First-principles data

[PBEsol ΔSCF on r2SCAN+rVV10 geometries] pristine copper (111) substrate, C atom (in C8H13Pt; bonded to 3 C and Pt) of the adsorbed product of the step Pt(MeCp)Me3 → Pt(MeCp)Me2* + Me*, adsorbate coverage of 1.14 per nm² (remark: not checked against measurements; the product may have lower forms): core-level C 1s binding-energy shift (relative to C bonded to 3 C and Pt in gaseous Pt(MeCp)Me3, after adding the adsorbate-free surface's work function) = -0.71 eV